Formula & System & Theory & Wiberg bond order (WBO) of the silicon–oxygen bond to the leaving group & Intrinsic atomic orbital (IAO) charge on the Si center [e] & IAO charge q(O) of the leaving atom [e] \\
\hline
third saddle point along the reaction path for Si–O bond rupture by HF in water-solvated Si(OH)F$_2$-OSiH$_3$ (cluster model for SiO$_2$) & no further explicit waters, etchant at 1 mol/L, associative path; at this point: Si-O breaks & ωB97M-V/SMD//B3LYP-D4 & 0.14 & 2.10 & -0.86 \\
fifth intermediate in the aqueous cleavage of the Si-O bond of Si(NH2)2(OH)-OSiH3 (a cluster model of silicon oxynitride) by water (helped by NH3) & 3 further explicit waters, etchant at 1 mol/L, associative path; at this point: adduct & ωB97M-V/SMD//B3LYP-D4 & 0.56 & 1.78 & -1.03 \\
third intermediate in the aqueous cleavage of the Si-O bond of Si-OH at a corner of the cage Si4O6, whose other corners bear H (a cluster model of SiO2) by acid hydrolysis with H3O⁺ & 3 further explicit waters, etchant at 1 mol/L, associative path; at this point: adduct & ωB97M-V/SMD//B3LYP-D4 & 0.37 & 1.88 & -0.68 \\
intermediate IM2 in the attack of H$_3$PO$_4$ on Si(OH)F$_2$-OSiH$_3$ (a molecular model of SiO$_2$) leading to Si–O cleavage in water & 2 further explicit waters, etchant at 1 mol/L, associative path; at this point: adduct & ωB97M-V/SMD//B3LYP-D4 & 0.41 & 1.99 & -0.86 \\
second transition state in the aqueous cleavage of the Si-O bond of Si(OSiH3)(OH)2-OH (a cluster model of SiO2) by HO2⁻ (keeping its O-O bond) & 3 further explicit waters, etchant at 1 mol/L, associative path; at this point: Si-O breaks and H transfer & ωB97M-V/SMD//B3LYP-D4 & 0.27 & 1.86 & -0.80 \\
second transition state in the aqueous cleavage of the Si-O bond of Si(OH)2F-OH by two HF & 3 further explicit waters, etchant at 1 mol/L, its parts already together, associative path; at this point: Si-O breaks & ωB97M-V/SMD//B3LYP-D4 & 0.24 & 2.00 & -0.73 \\
the second transition state in the aqueous cleavage of the Si-O bond of Si(OH)2F-OSi(OH)3 (a cluster model of SiO2) by F⁻ & no further explicit waters, etchant at 1 mol/L, associative path; at this point: Si-O breaks and H transfer & ωB97M-V/SMD//B3LYP-D4 & 0.15 & 2.02 & -1.13 \\
transition state 2 of the aqueous-phase Si(OH)$_2$F-OSiH$_3$ + HF reaction (Si–O scission, cluster model of SiO$_2$) & 1 further explicit water, etchant at 1 mol/L, associative path; at this point: 2 H transfers & ωB97M-V/SMD//B3LYP-D4 & 0.55 & 1.97 & -1.03 \\
second saddle point on the aqueous HF pathway for scission of the Si-O bond of Si(CH$_3$)(OH)$_2$-OSiH$_3$, a model cluster for a low-k organosilicate & no further explicit waters, etchant at 1 mol/L, associative path; at this point: Si-O breaks and H transfer & ωB97M-V/SMD//B3LYP-D4 & 0.32 & 1.86 & -0.99 \\
intermediate in the aqueous cleavage of the Si-O bond of Si(OH)2-O in the ring Si(OH)2O(SiH2O) (a cluster model of strained SiO2) by water (helped by NH3) & 3 further explicit waters, etchant at 1 mol/L, associative path; at this point: adduct & ωB97M-V/SMD//B3LYP-D4 & 0.37 & 1.85 & -1.05 \\